Calculated properties

orthorhombic Cd$_{2}$HgTe$_{3}$ (010) surface (Imm2), 20.7 Å thick film by MS-PBEl => ionisation energy 5.0 eV
rhombohedral LaYO$_{3}$ (10$\bar{1}$1) surface (R$\bar{3}$), 9.8 Å thick film by HSE06 => E$_{vac}$ − E$_{CBM}$ 1.0 eV